compound & system & method & remark & reactive adsorption energy from the gas (negative if exothermic) [eV] \\
\hline
AlMe3 adsorbed on α-quartz SiO2(0001) with 9.7 F per nm² & coverage 0.70 per nm², reacted: split into AlC2H6F (with F from the surface, on F) and CH3 (on Si), 1 Al-C bond opened & rev-vdW-DF2//r²SCAN+rVV10 & not checked against measurements; counts from the monomer, though the vapour can be largely dimers; other products may be lower & -1.27 \\
acetic acid adsorbed on Si(110), with one H on each top Si atom & coverage 0.80 per nm², reacted: C2H5O2 (with H from the surface, on Si) & HSE06-D3//r²SCAN+rVV10 & not checked against measurements; other products may be lower & -1.05 \\